compound; symmetry; case; theory; remark; relative change in volume ΔV/V0 [%]
In3Al4P4As3; R3m; at 3 GPa; hybrid DFT (HSE06); -; -3.663
niobium silicide Nb5Si3; #140; at a pressure of 4 GPa; DFT (r2SCAN); -; -1.868
rhombohedral double perovskite Ba2BiTaO6; -; at a pressure of 2 GPa; hybrid DFT (HSE06); -; -1.405
zirconium gallium boride Zr4GaB; #124; at a pressure of 2.5 GPa; DFT (r2SCAN); -; -2.005
Ga6AlP6As; R3m; at 1 GPa; hybrid DFT (HSE06); -; -0.866
CrGeAl2; #139; at a pressure of 15 GPa; DFT-PBEsol; -; -10.13
Mg4CuGa intermetallic; #97; at a pressure of 4 GPa; DFT (r2SCAN); -; -5.974
Sr2Ag2PSb; #187; at a pressure of 2 GPa; DFT (r2SCAN); -; -3.694
CoZn6Pd intermetallic; #123; at a pressure of 5 GPa; DFT (r2SCAN); -; -3.317
YV2Ru3 intermetallic; #123; at a pressure of 6 GPa; DFT (r2SCAN); -; -2.927
Ba2CoPtN; P4/mmm; at 4 GPa; DFT-PBEsol; -; -4.913
Ag5Li3 intermetallic; #123; at a pressure of 6 GPa; DFT (r2SCAN); -; -11.78
Ba4O3; R-3m; at 4 GPa; DFT (r2SCAN); -; -7.558
Nb7Ni6 mu phase; -; at a pressure of 10 GPa; DFT (r2SCAN); -; -4.253
C22H19NOSe; #1; at a pressure of 2 GPa; r2SCAN+D3(BJ); doubtful: two programs disagree under rVV10; -11.08
Ge7SiC8; #160; at a pressure of 0.5 GPa; r2SCAN+rVV10; -; -0.511
B4NP2As; #156; at a pressure of 2.5 GPa; DFT (r2SCAN); -; -1.361
platinum silicide Pt2Si3; #194; at a pressure of 4 GPa; DFT (r2SCAN); -; -2.092
PbCdS2; P3m1; at 2 GPa; DFT (r2SCAN); -; -4.285
InGa3BAs5; #160; at a pressure of 4 GPa; DFT (r2SCAN); -; -4.755
WGeO4; P4/mmm; at 3 GPa; DFT (r2SCAN); -; -1.233
titanium gallium nitride Ti3GaN2; #194; at a pressure of 5 GPa; DFT (r2SCAN); -; -2.403
Mg3Zn3S2Se4; #156; at a pressure of 4 GPa; hybrid DFT (HSE06); -; -5.802
Ba2RuPbS6; P4/mmm; at 4 GPa; DFT (r2SCAN); -; -5.692